Simulation summary

When a near-interface N dangling bond with two Si back bonds for Si₃N₄ on polar-oriented GaN (interface 1, GaN (0001) (Ga face)/amorphous Si₃N₄, d = 5.4 Å into the Si₃N₄) is calculated with HSE06 hybrid DFT (remark: one site in one model; this method missed its lab check), the trap energy ET − EV for the +1/0 transition, with respect to the GaN valence band is 1.60 eV and the trap energy ET − EV for the 0/-1 transition, with respect to the GaN valence band is 1.80 eV.